r2SCAN-D4/SMD//B3LYP-D4 with 12 explicit outer waters gives the aqueous equilibrium [Zn(C2H3N3)(H2O)5]²⁺ + C2H3N3 ⇌ [Zn(C2H3N3)2(H2O)4]²⁺ + H2O (ligand, in any protonation state: 1,2,4-triazole) (remark: the same calculation in ωB97M-V/SMD missed its lab check; the method's mean absolute error on like measurements is 1.9 log units) a log stability constant (log₁₀ K) at 25 °C of 0.8.
r2SCAN-D4/SMD//B3LYP-D4 with no outer waters gives the aqueous complexation of [Sc(H2O)7]³⁺ with the dianion HPO4²⁻ yielding [Sc(HPO4)(H2O)5]⁺ plus 2 H2O (ligand, in any protonation state: phosphate) (remark: the same calculation in ωB97M-V/SMD missed its lab check; the method's mean absolute error on like measurements is 8.8 log units) a log stability constant (log₁₀ K) at 25 °C of 24.1.
ωB97M-V/SMD//B3LYP-D4 with 12 explicit outer waters gives the conversion of [Zn(H2O)6]²⁺ to dissolved [Zn(C3H2O4)(H2O)4] in water with uptake of one C3H2O4²⁻ and loss of 2 H2O (ligand, in any protonation state: malonate) (remark: this method missed its lab check; the method's mean absolute error on like measurements is 1.8 log units) a log stability constant (log₁₀ K) at 25 °C of 5.8 and a ΔrG° at 25 °C of -32.9 kJ/mol.
PBE0-D3(BJ)/SMD//B3LYP-D4 with 12 explicit outer waters gives the binding of H3SiO4⁻ to [Co(H3SiO4)(H2O)5]⁺ in water to form [Co(H3SiO4)2(H2O)4] and H2O (ligand, in any protonation state: silicate) (remark: the same calculation in ωB97M-V/SMD missed its lab check; the method's mean absolute error on like measurements is 2.2 log units) a log stability constant (log₁₀ K) at 25 °C of 4.6.
PBE0-D3(BJ)/SMD//B3LYP-D4 with 12 explicit outer waters predicts that the aqueous equilibrium [Pd(H2O)4]²⁺ + C2H2N3⁻ ⇌ [Pd(C2H3N3)(OH)(H2O)2]⁺ + H2O (ligand, in any protonation state: 1,2,4-triazole) (remark: the same calculation in ωB97M-V/SMD missed its lab check; the method's mean absolute error on like measurements is 2.2 log units; a structure keeps a stray imaginary mode) has a log stability constant (log₁₀ K) at 25 °C of 14.9.
r2SCAN-D4/SMD//B3LYP-D4 with 12 explicit outer waters predicts that the formation of [Co(C3H4N2)(H2O)5]²⁺ from [Co(H2O)6]²⁺ and C3H4N2 in aqueous solution with release of H2O (ligand, in any protonation state: imidazole) (remark: the same calculation in ωB97M-V/SMD missed its lab check; the method's mean absolute error on like measurements is 1.9 log units) has a log stability constant (log₁₀ K) at 25 °C of 4.3.
ωB97M-V/SMD//B3LYP-D4 with 12 explicit outer waters predicts that the aqueous equilibrium [Al(H2O)6]³⁺ + C4H5NO4²⁻ ⇌ [Al(C4H5NO4)(H2O)3]⁺ + 3 H2O (ligand, in any protonation state: iminodiacetate) (remark: this method missed its lab check; the method's mean absolute error on like measurements is 1.8 log units; a structure keeps a stray imaginary mode) has a log stability constant (log₁₀ K) at 25 °C of 13.7 and a ΔrG° at 25 °C of -78.2 kJ/mol.
ωB97M-V/SMD//B3LYP-D4 with no outer waters gives the aqueous equilibrium [TeF5]⁻ + F⁻ ⇌ [TeF6]²⁻ (remark: this method missed its lab check; the method's mean absolute error on like measurements is 8.1 log units) a log stability constant (log₁₀ K) at 25 °C of -5.1 and a ΔrG° at 25 °C of 28.9 kJ/mol.
ωB97M-V/SMD//B3LYP-D4 with 12 explicit outer waters predicts that the aqueous equilibrium [Ni(H2O)6]²⁺ + C2H4N4 ⇌ [Ni(C2H4N4)(H2O)5]²⁺ + H2O (ligand, in any protonation state: 3-amino-1,2,4-triazole) (remark: this method missed its lab check; the method's mean absolute error on like measurements is 1.8 log units) has a log stability constant (log₁₀ K) at 25 °C of 5.6 and a ΔrG° at 25 °C of -32.0 kJ/mol.
ωB97M-V/C-PCM//B3LYP-D4 with no outer waters predicts that the formation of [Ni(NH3)4(H2O)2]²⁺ from [Ni(NH3)3(H2O)3]²⁺ and NH3 in aqueous solution with release of H2O (remark: the same calculation in ωB97M-V/SMD missed its lab check) has a log stability constant (log₁₀ K) at 25 °C of 3.3.
LC-ωPBE-D3(BJ)/SMD//B3LYP-D4 with no outer waters predicts that the conversion of [Cu(H2O)6]²⁺ to dissolved [Cu(S2O3)(H2O)3] in water with uptake of one S2O3²⁻ and loss of 3 H2O (ligand, in any protonation state: thiosulfate) (remark: the same calculation in ωB97M-V/SMD missed its lab check; the method's mean absolute error on like measurements is 8.8 log units) has a log stability constant (log₁₀ K) at 25 °C of 21.4.
LC-ωPBE-D3(BJ)/SMD//B3LYP-D4 with no outer waters gives the aqueous equilibrium [Fe(NH2OH)(H2O)5]²⁺ + NH2OH ⇌ [Fe(NH2OH)2(H2O)4]²⁺ + H2O (ligand, in any protonation state: hydroxylamine) (remark: the same calculation in ωB97M-V/SMD missed its lab check; the method's mean absolute error on like measurements is 8.8 log units) a log stability constant (log₁₀ K) at 25 °C of 1.0.
ωB97M-V/SMD//B3LYP-D4 with 12 explicit outer waters gives [In(H2O)6]³⁺(aq) + C4H2O4²⁻(aq) ⇌ [In(C4H3O4)(OH)(H2O)4]⁺(aq) + H2O (ligand, in any protonation state: maleate) (remark: this method missed its lab check; the method's mean absolute error on like measurements is 1.8 log units) a log stability constant (log₁₀ K) at 25 °C of 5.8 and a ΔrG° at 25 °C of -33.3 kJ/mol.
PBE0-D3(BJ)/SMD//B3LYP-D4 with no outer waters predicts that the aqueous equilibrium [Cr(H2O)6]³⁺ + C2O4²⁻ ⇌ [Cr(C2O4)(H2O)4]⁺ + 2 H2O (ligand, in any protonation state: oxalate) (remark: the same calculation in ωB97M-V/SMD missed its lab check; the method's mean absolute error on like measurements is 8.8 log units) has a log stability constant (log₁₀ K) at 25 °C of 26.5.
ωB97M-V/SMD//B3LYP-D4 with 12 explicit outer waters gives C3H5O3⁻ binding to [Ru(H2O)6]³⁺ in water to give [Ru(C3H5O3)(H2O)4]²⁺ with release of 2 H2O (ligand, in any protonation state: L-lactate) (remark: this method missed its lab check; the method's mean absolute error on like measurements is 1.8 log units; a structure keeps a stray imaginary mode) a log stability constant (log₁₀ K) at 25 °C of 6.3 and a ΔrG° at 25 °C of -35.9 kJ/mol.
ωB97M-V/SMD//B3LYP-D4 with 12 explicit outer waters predicts that [Co(NH3)4(H2O)2]³⁺(aq) + NH3(aq) ⇌ [Co(NH3)5(H2O)]³⁺(aq) + H2O (remark: this method missed its lab check; the method's mean absolute error on like measurements is 1.8 log units) has a log stability constant (log₁₀ K) at 25 °C of 5.8 and a ΔrG° at 25 °C of -32.9 kJ/mol.
r2SCAN-D4/SMD//B3LYP-D4 with 12 explicit outer waters predicts that the aqueous equilibrium [Ni(H2O)6]²⁺ + NH2OH ⇌ [Ni(NH2OH)(H2O)5]²⁺ + H2O (ligand, in any protonation state: hydroxylamine) (remark: the same calculation in ωB97M-V/SMD missed its lab check; the method's mean absolute error on like measurements is 1.9 log units) has a log stability constant (log₁₀ K) at 25 °C of 3.8.
r2SCAN-D4/SMD//B3LYP-D4 with 12 explicit outer waters predicts that the aqueous equilibrium [Al(H2O)6]³⁺ + C6H6NO6³⁻ ⇌ [Al(C6H6NO6)(H2O)2] + 4 H2O (ligand, in any protonation state: nitrilotriacetate) (remark: the same calculation in ωB97M-V/SMD missed its lab check; the method's mean absolute error on like measurements is 1.9 log units) has a log stability constant (log₁₀ K) at 25 °C of 23.5.
ωB97M-V/SMD//B3LYP-D4 with 12 explicit outer waters gives the conversion of [Pb(H2O)6]²⁺ to dissolved [Pb(C2H6O7P2)(H2O)3] in water with uptake of one C2H6O7P2²⁻ and loss of 3 H2O (ligand, in any protonation state: 1-hydroxyethane-1,1-diphosphonate) (remark: this method missed its lab check; the method's mean absolute error on like measurements is 1.8 log units) a log stability constant (log₁₀ K) at 25 °C of 5.6 and a ΔrG° at 25 °C of -31.8 kJ/mol.
PBE0-D3(BJ)/SMD//B3LYP-D4 with 12 explicit outer waters gives the formation of [Co(NH3)(H2O)5]²⁺ from [Co(H2O)6]²⁺ and NH3 in aqueous solution with release of H2O (remark: the same calculation in ωB97M-V/SMD missed its lab check; the method's mean absolute error on like measurements is 2.2 log units) a log stability constant (log₁₀ K) at 25 °C of 5.6.
PBE0-D3(BJ)/SMD//B3LYP-D4 with 12 explicit outer waters gives the aqueous equilibrium [Co(C3H4N2)(H2O)5]²⁺ + C3H4N2 ⇌ [Co(C3H4N2)2(H2O)4]²⁺ + H2O (ligand, in any protonation state: pyrazole) (remark: the same calculation in ωB97M-V/SMD missed its lab check; the method's mean absolute error on like measurements is 2.2 log units) a log stability constant (log₁₀ K) at 25 °C of 3.9.
ωB97M-V/SMD//B3LYP-D4 with 12 explicit outer waters gives the aqueous equilibrium [Mn(H2O)6]²⁺ + H2PO4⁻ ⇌ [Mn(H2PO4)(H2O)5]⁺ + H2O (ligand, in any protonation state: phosphate) (remark: this method missed its lab check; the method's mean absolute error on like measurements is 1.8 log units) a log stability constant (log₁₀ K) at 25 °C of 2.1 and a ΔrG° at 25 °C of -12.0 kJ/mol.
ωB97M-V/SMD//B3LYP-D4 with 12 explicit outer waters predicts that C3H5O3⁻ binding to [In(H2O)6]³⁺ in water to give [In(C3H5O3)(H2O)4]²⁺ with release of 2 H2O (ligand, in any protonation state: L-lactate) (remark: this method missed its lab check; the method's mean absolute error on like measurements is 1.8 log units) has a log stability constant (log₁₀ K) at 25 °C of 4.9 and a ΔrG° at 25 °C of -28.1 kJ/mol.
ωB97M-V/SMD//B3LYP-D4 with 12 explicit outer waters predicts that the aqueous-phase complex formation step [MnF2(H2O)4]⁺ + F⁻ ⇄ [MnF3(H2O)3] + H2O (remark: this method missed its lab check; the method's mean absolute error on like measurements is 1.8 log units) has a log stability constant (log₁₀ K) at 25 °C of 2.3 and a ΔrG° at 25 °C of -13.2 kJ/mol.
ωB97M-V/C-PCM//B3LYP-D4 with no outer waters gives [Ru(H2O)6]³⁺(aq) + C6H5N3(aq) ⇌ [Ru(C6H5N3)(H2O)5]³⁺(aq) + H2O (ligand, in any protonation state: benzotriazole) (remark: the same calculation in ωB97M-V/SMD missed its lab check) a log stability constant (log₁₀ K) at 25 °C of 9.9.
ωB97M-V/C-PCM//B3LYP-D4 with no outer waters gives the conversion of [Ca(H2O)9]²⁺ to dissolved [Ca(SO4)(H2O)5] in water with uptake of one SO4²⁻ and loss of 4 H2O (ligand, in any protonation state: sulfate) (remark: the same calculation in ωB97M-V/SMD missed its lab check) a log stability constant (log₁₀ K) at 25 °C of 13.9.
PBE0-D3(BJ)/SMD//B3LYP-D4 with 12 explicit outer waters gives [Ru(H2O)6]³⁺(aq) + H2P2O7²⁻(aq) ⇌ [Ru(H2P2O7)(H2O)5]⁺(aq) + H2O (ligand, in any protonation state: pyrophosphate) (remark: the same calculation in ωB97M-V/SMD missed its lab check; the method's mean absolute error on like measurements is 2.2 log units) a log stability constant (log₁₀ K) at 25 °C of 5.5.
PBE0-D3(BJ)/SMD//B3LYP-D4 with no outer waters predicts that the aqueous equilibrium [Zn(H2O)6]²⁺ + C3H5O3⁻ ⇌ [Zn(C3H5O3)(H2O)5]⁺ + H2O (ligand, in any protonation state: L-lactate) (remark: the same calculation in ωB97M-V/SMD missed its lab check; the method's mean absolute error on like measurements is 8.8 log units) has a log stability constant (log₁₀ K) at 25 °C of 5.4.
r2SCAN-D4/SMD//B3LYP-D4 with no outer waters predicts that the aqueous equilibrium [Hg(H2O)6]²⁺ + C2H7NO ⇌ [Hg(C2H7NO)(H2O)3]²⁺ + 3 H2O (ligand, in any protonation state: ethanolamine) (remark: the same calculation in ωB97M-V/SMD missed its lab check; the method's mean absolute error on like measurements is 8.8 log units) has a log stability constant (log₁₀ K) at 25 °C of 10.5.
ωB97M-V/C-PCM//B3LYP-D4 with no outer waters predicts that [Ni(H2O)6]²⁺ + C5H7O2⁻ = [Ni(C5H7O2)(H2O)4]⁺ + 2 H2O (aqueous) (ligand, in any protonation state: acetylacetonate) (remark: the same calculation in ωB97M-V/SMD missed its lab check) has a log stability constant (log₁₀ K) at 25 °C of 21.5.
r2SCAN-D4/SMD//B3LYP-D4 with 12 explicit outer waters gives the aqueous equilibrium [Ga(H2O)6]³⁺ + C3H2O4²⁻ ⇌ [Ga(C3H2O4)(H2O)4]⁺ + 2 H2O (ligand, in any protonation state: malonate) (remark: the same calculation in ωB97M-V/SMD missed its lab check; the method's mean absolute error on like measurements is 1.9 log units) a log stability constant (log₁₀ K) at 25 °C of 11.6.
LC-ωPBE-D3(BJ)/SMD//B3LYP-D4 with no outer waters gives the solution equilibrium [Ga(H2O)6]^3+ + C2H6O2 <=> [Ga(C2H6O2)(H2O)4]^3+ + 2 H2O with water as the solvent (ligand, in any protonation state: ethylene glycol) (remark: the same calculation in ωB97M-V/SMD missed its lab check; the method's mean absolute error on like measurements is 8.8 log units) a log stability constant (log₁₀ K) at 25 °C of 0.3.